Calculated properties

a-In-Zn-O (cation ratio In:Zn = 1:3), O atom (bonded to 2 In and 2 Zn at 2.05 to 2.18 Å), defect-free, melt-quenched sample 1 / r2SCAN with semicore states (remark: such values missed their lab check; a learned potential made the glass) / nuclear quadrupole coupling constant C_Q of ¹⁷O -1.90 MHz
amorphous InGaZnO4 of low density (5.53 g/cm³), O atom (bonded to 1 In, 1 Ga and 1 Zn at 1.85 to 2.10 Å), defect-free, quenched sample 4 / HSE06 on r2SCAN geometries (remark: such values missed their lab check; a learned potential made the glass) / nuclear quadrupole coupling constant C_Q of ¹⁷O 5.06 MHz
a-Ga-Zn-O (cation ratio Ga:Zn = 1:2), O atom (bonded to 4 Zn; 3.15 Å from the defect) at an O vacancy holding two H (charge +2; as one H on metal and a hydroxyl; the missing O was bonded to 2 Ga and 1 Zn; nearest metals Ga at 1.8 Å, Ga at 1.9 Å, Zn at 2.3 Å, Zn at 2.7 Å and Zn at 3.6 Å) / LAK on r2SCAN geometries (remark: such values missed their lab check; a learned potential made the glass) / nuclear quadrupole coupling constant C_Q of ¹⁷O -1.90 MHz
a-Ga-Zn-O (cation ratio Ga:Zn = 2:1), O atom (bonded to 2 Ga and 1 Zn; 3.76 Å from the defect) at interstitial H (charge -1; as a hydroxyl; nearest metals Ga at 2.5 Å, Ga at 2.5 Å, Zn at 2.6 Å, Zn at 2.7 Å and Ga at 3.1 Å) / LAK on r2SCAN geometries (remark: such values missed their lab check; a learned potential made the glass; metals trap two of the electrons, and in HSE06 such forms are almost never as stable as charge +1; includes a lasting rearrangement of the glass) / nuclear quadrupole coupling constant C_Q of ¹⁷O -3.60 MHz
a-InGaZnO (In:Ga:Zn = 3:1:2), O atom (bonded to 1 In and 2 Ga; 2.75 Å from the defect) at an O vacancy holding one H (charge +1; as H on metal; the missing O was bonded to 2 In and 1 Ga; nearest metals Ga at 1.8 Å, In at 2.2 Å, In at 2.4 Å, Ga at 3.4 Å and Zn at 3.5 Å) / LAK on r2SCAN geometries (remark: such values missed their lab check; a learned potential made the glass) / nuclear quadrupole coupling constant C_Q of ¹⁷O 4.01 MHz
amorphous-phase In2O3, O atom (bonded to 4 In; 3.91 Å from the defect) at an O vacancy (charge 0; the missing O was bonded to 4 In; nearest metals In at 1.6 Å, In at 2.1 Å, In at 2.1 Å and In at 2.7 Å) / LAK on r2SCAN geometries (remark: such values missed their lab check; a learned potential made the glass; it may ionize in a larger cell; the sign means little, as η is near 1) / nuclear quadrupole coupling constant C_Q of ¹⁷O 1.86 MHz
amorphous In-Ga-Zn oxide (In:Ga:Zn = 1:1:2), O atom (bonded to 1 Ga and 2 Zn; 3.43 Å from the defect) at an O vacancy holding one H (charge -1; as H on metal; the missing O was bonded to 2 In and 2 Zn; nearest metals In at 1.7 Å, Zn at 1.9 Å, Zn at 2.0 Å, Zn at 2.6 Å and Zn at 3.3 Å) / r2SCAN (remark: such values missed their lab check; a learned potential made the glass; it may ionize in a larger cell; metals trap two of the electrons, and in HSE06 such forms are almost never as stable as charge +1; includes a lasting rearrangement of the glass) / nuclear quadrupole coupling constant C_Q of ¹⁷O 4.17 MHz / quadrupolar asymmetry parameter ηQ 0.57
a-InGaZnO (In:Ga:Zn = 3:2:1), O atom (neighbours Ga at 1.89 Å (which has 4 O), In at 2.10 Å (5 O), In at 2.13 Å (4 O); 2.52 Å from the defect) at interstitial H (charge -1; as H on metal; nearest metals Zn at 1.8 Å, In at 1.9 Å, Ga at 2.9 Å, Zn at 3.1 Å and In at 3.1 Å) / LAK on r2SCAN geometries (remark: such values missed their lab check; a learned potential made the glass; usually not the lowest form at this charge) / nuclear quadrupole coupling constant C_Q of ¹⁷O 5.60 MHz / quadrupolar asymmetry parameter ηQ 0.28
a-InGaZnO (In:Ga:Zn = 3:1:1), O atom (bonded to 2 In and 1 Ga at 1.86 to 2.19 Å), defect-free, melt-quenched sample 2 / HSE06 on r2SCAN geometries (remark: such values missed their lab check; a learned potential made the glass) / nuclear quadrupole coupling constant C_Q of ¹⁷O 5.11 MHz
a-InGaZnO (In:Ga:Zn = 1:1:4), O atom (bonded to 3 Zn; 3.17 Å from the defect) at an O vacancy (charge +2; the missing O was bonded to 1 In and 3 Zn; nearest metals Zn at 1.9 Å, Zn at 2.1 Å, In at 2.2 Å, Zn at 2.5 Å and Zn at 3.6 Å) / HSE06 on r2SCAN geometries (remark: such values missed their lab check; a learned potential made the glass) / nuclear quadrupole coupling constant C_Q of ¹⁷O 5.19 MHz
a-InGaZnO (In:Ga:Zn = 4:1:1), O atom (bonded to 1 In and 2 Zn; 3.40 Å from the defect) at an O vacancy (charge 0; the missing O was bonded to 2 In, 1 Ga and 1 Zn; nearest metals Ga at 1.3 Å, In at 2.0 Å, In at 2.4 Å, Zn at 2.5 Å and In at 3.5 Å) / LAK on r2SCAN geometries (remark: such values missed their lab check; a learned potential made the glass) / nuclear quadrupole coupling constant C_Q of ¹⁷O -0.98 MHz
a-In-Ga-O (cation ratio In:Ga = 3:1), O atom (bonded to 3 In; to 4 In without the defect; 2.83 Å from the defect) at an O vacancy holding two H (charge +2; as one H on metal and a hydroxyl; the missing O was bonded to 1 In and 2 Ga; nearest metals In at 1.8 Å, Ga at 1.8 Å, Ga at 2.7 Å, Ga at 2.9 Å and Ga at 3.5 Å) / HSE06 on r2SCAN geometries (remark: such values missed their lab check; a learned potential made the glass) / nuclear quadrupole coupling constant C_Q of ¹⁷O 4.38 MHz
a-InGaZnO (In:Ga:Zn = 2:1:1), O atom (bonded to 4 In at 2.08 to 2.60 Å), defect-free, melt-quenched sample 7 / r2SCAN with semicore states (remark: such values missed their lab check; a learned potential made the glass) / nuclear quadrupole coupling constant C_Q of ¹⁷O 3.68 MHz
a-InGaZnO (In:Ga:Zn = 2:1:2), O atom (bonded to 3 In and 1 Ga at 2.08 to 2.25 Å), defect-free, melt-quenched sample 3 / LAK on r2SCAN geometries (remark: such values missed their lab check; a learned potential made the glass) / nuclear quadrupole coupling constant C_Q of ¹⁷O 1.76 MHz
a-InGaZnO (In:Ga:Zn = 1:2:1), O atom (bonded to 1 In and 3 Ga; 3.30 Å from the defect) at an O vacancy (charge 0; the missing O was bonded to 1 In and 2 Ga; nearest metals In at 1.6 Å, Ga at 1.7 Å, Ga at 2.1 Å, Ga at 3.5 Å and Ga at 3.7 Å) / LAK on r2SCAN geometries (remark: such values missed their lab check; a learned potential made the glass) / nuclear quadrupole coupling constant C_Q of ¹⁷O -2.51 MHz
a-InGaZnO (In:Ga:Zn = 1:4:1), O atom (bonded to 1 In and 3 Ga; to 1 In and 2 Ga without the defect; 2.70 Å from the defect) at an O vacancy (charge +2; the missing O was bonded to 1 In and 2 Ga; nearest metals Ga at 2.1 Å, Ga at 2.3 Å, Ga at 2.5 Å, In at 2.9 Å and Ga at 2.9 Å) / r2SCAN (remark: such values missed their lab check; a learned potential made the glass) / nuclear quadrupole coupling constant C_Q of ¹⁷O 4.52 MHz / quadrupolar asymmetry parameter ηQ 0.63